r²SCAN on HSE06 geometries gives Sn on Hf's site in HfSiO4 (I41/amd) (charge +1, spin 1/2, about C1 symmetry, nucleus: O with 1 Si at 1.66 Å and 2 Hf at 2.20 to 2.27 Å, 2.35 Å from the atom with the most spin) a ¹⁷O C<sub>Q</sub> of 3.77 MHz and a site spin magnetisation (Voronoi-cell integration) of 0.309 electrons.
r²SCAN + Landauer transport gives the Ni-doped Σ17(530)[001] symmetric tilt grain boundary in bcc Mo (replacing Mo, 1.15 solute atoms per nm²) (remark: this method missed its lab check on pure metals' clean boundaries; may not be converged) a segregation-induced change in GB specific resistance of -0.067 fΩ m², a RA of 0.793 fΩ m², an average reflection probability R of 48.7 % and a specific Landauer conductance (per unit area) of 0.6140 ×10¹⁵ S/m².
PBEsol on HSE06 geometries predicts that vanadium incorporated on the Si sublattice neighboring F incorporated on the C sublattice in 4H-carborundum (P6<sub>3</sub>mc) (4H polytype, charge 0, spin 1, on the hexagonal site of Si and the quasi-cubic site of C, about Cs symmetry, nucleus: Si with 4 C at 1.87 to 1.90 Å, 3.16 Å from the atom with the most spin, mean of 2 alike) (remark: the isotropic part lacks core polarization) has a ²⁹Si Fermi contact term of -10.3 MHz and an anisotropic part b of the silicon-29 hyperfine interaction (where A∥ = a + 2b) of -0.56 MHz.
ωB97M-V//r²SCAN+rVV10 predicts that the reaction O-H* + ZrBr4 → O-ZrBr3* + HBr (first ligand exchange) on hydroxylated monoclinic-phase ZrO<sub>2</sub> (-111), bridging OH site density 4.5 per nm² (slab model with a 1.33 nm² lateral cell) (remark: r2SCAN+rVV10 missed its lab check on barriers) has an activation barrier relative to the adsorbed state of 0.91 eV, an energy of the transition state above the separated reactants of -2.51 eV, a reverse activation energy from an intermediate of 1.13 eV and an E<sub>a</sub>,overall incl. desorption (largest energy increase from any state to a later one) of 1.42 eV.
DFT (r2SCAN) gives an In atom (bonded to 6 O at 2.07 to 2.36 Å) (the higher in coupling of 2 such) in amorphous indium gallium zinc oxide with an atomic ratio of In:Ga:Zn = 2:3:1 (defect-free quenched configuration #6) (remark: such values missed their lab check, which had only other elements; a learned potential made the glass; the sign means little, as η is near 1) an indium-115 quadrupolar coupling C_Q of -233 MHz and a quadrupole asymmetry parameter η of 0.91.
hybrid DFT (HSE06) gives the (Zr<sub>Hf</sub>–Si<sub>Hf</sub>) defect complex in monoclinic hafnium dioxide (charge -1, spin 1/2, about C1 symmetry, nucleus: O with 3 Hf at 2.05 to 2.15 Å, 2.75 Å from the atom with the most spin) a ¹⁷O isotropic hyperfine coupling constant of -29.6 MHz, a uniaxial hyperfine constant b of the oxygen-17 nucleus (A∥ = a + 2b) of -2.95 MHz, a ¹⁷O C<sub>Q</sub> of -0.85 MHz, a η of 0.45, a site spin magnetisation (Voronoi-cell integration) of 0.036 electrons and a s-projected spin magnetization within the atom's PAW sphere of 0.003 electrons.
r²SCAN+rVV10 gives Sn_3 on bare wz-ZnO(10-10) (most stable configuration found, no reaction with the surface) (remark: this method missed its lab check) an average binding energy per atom of the supported cluster, free-atom reference (positive = bound) of 3.22 eV.
PBEsol + non-self-consistent spin-orbit coupling on rescaled r²SCAN geometries gives a freestanding 0.83 nm thick membrane with (101) surface orientation, made of iridium monosilicide (Pnma) (12 atomic planes, Ir termination top and bottom, bulk-truncated d<sub>12</sub>(Ir–Si) = 0.21 Å, 300 K, I ∥ [010]) (remark: not checked against measurements; functionals differ widely on its moments) a width-normalized ballistic conductance at ΔE<sub>F</sub> = -0.2 eV of 3.98 G₀/nm, a width-normalized ballistic conductance at ΔE<sub>F</sub> = -0.1 eV of 5.50 G₀/nm, a width-normalized ballistic conductance at ΔE<sub>F</sub> = +0.1 eV of 7.93 G₀/nm and a width-normalized ballistic conductance at ΔE<sub>F</sub> = +0.2 eV of 7.51 G₀/nm.
rev-vdW-DF2 gives the reaction Al(C2H5)3* → Al(C2H5)2* + C2H5* on Al/Sc-terminated Al3Sc(111) precovered with 2.5 Me-amd per nm² (2.03 nm² cell, Me-amd: N,N'-dimethylacetamidinate) (remark: this method missed its lab check on clean surfaces' barriers; the layer rearranges into a higher form than its reference, and a lower one may exist; the clean surface's cell may differ in width) a change in transition-state energy from the clean surface, with both energies relative to the gas of 1.24 eV.
rev-vdW-DF2//r²SCAN+rVV10 predicts that acetylacetone (enol) adsorbed on a free monolayer of MoSe2 (non-dissociative adsorption, θ = 0.66 nm⁻²) (remark: not checked against measurements) has an adsorption energy (negative if bound) of -0.48 eV.
rev-vdW-DF2 gives HCO on CO/Rh(211) at a precoverage of 9.4 CO/nm² (slab area 1.07 × 10⁻¹⁴ cm² per cell) a minimum bond length from adsorbed-species carbon to surface rhodium of 2.10 Å, a minimum bond length from adsorbed-species oxygen to surface rhodium of 2.07 Å, a d(C–H) in the adsorbate of 1.10 Å and a d(C–O) in the adsorbate of 1.28 Å.
RPBE on rescaled r²SCAN geometries gives the bound Cl–vacancy pair, with the vacancy on the P site, in molybdenum monophosphide (P-6m2) (6 Mo and 2 P around the chlorine atom) (remark: not checked against measurements) a ZPE-uncorrected E<sub>bind</sub>(Cl_i–vacancy) with attraction taken as positive of 5.94 eV and a Cl–vacancy binding energy (relative to interstitial Cl, positive for attraction, with r2SCAN ZPE correction) of 5.97 eV.
RPBE ΔSCF on r²SCAN+rVV10 geometries gives a surface Ir atom (bonded to 9 Ir, and to N of the adsorbate; 0.1 Å above the adsorbate-free surface's top heavy atom) beside intact adsorbed tBuNH2 on bare Ir(111) (coverage 0.98 per nm²) (remark: its lab check passed, but had no case like this) an Ir 4f7/2 binding energy (referenced to the Fermi level, calibrated to one measured line) of 60.66 eV and an Ir 4f7/2 chemical shift referenced to the substrate's own Ir 4f7/2 line of -0.15 eV.
r²SCAN+rVV10 predicts that a PtSe<sub>2</sub>-supported SnSSe layer (S-Sn-Se bottom to top) in AbC BcA registry (stacking listed bottom to top, anions in uppercase, layers strained to a common in-plane lattice constant) (remark: not checked against measurements) has a valence band maximum with respect to the top-side vacuum level, at 0.34 of the Γ→K distance of -5.672 eV, a layer-projected weight of the valence band maximum (VBM) on layer 1 from the bottom of 89 %, a layer-projected weight of the valence band maximum (VBM) on layer 2 from the bottom of 11 %, an energy of the conduction band bottom at M with the top-side vacuum level set to zero of -5.049 eV, a projected weight of the lowest-energy conduction band state on layer 1 from the bottom of 2 % and a projected weight of the lowest-energy conduction band state on layer 2 from the bottom of 98 %.
rev-vdW-DF2 with HSE06 band edges predicts that Au<sub>i</sub> in rhombohedral LN (R3c) (Δμ<sub>i</sub> = 0 for all elements, relative to the elemental phases) (remark: a lower state may be missing; the guest may have taken a host atom's site; not checked against measurements) has an energy of defect formation with the Fermi level at the gap centre of 3.31 eV and a defect charge state q (E<sub>F</sub> at midgap) of 1 e.
HSE06//r²SCAN+rVV10 gives the reaction 1/2 O2(g) → O(surface) on O-adsorbed InP(110) (θ = 0.7 O/nm², initially adsorbate-free surface) (periodic surface cell, 1.47 nm² in area) (remark: r2SCAN+rVV10 missed its lab check on metals; this coverage is unstable against its neighbours, or a lower structure was missed) an avg. reaction energy, zero to current coverage of -1.54 eV.